Computed values

We ran DFT-HSE06 on a (010) slab of Cu3BiSe4 (No. 31) (13.7 Å film) and found that its density of states within about 0.2 eV of the Fermi level is 0.553 states/eV per atom.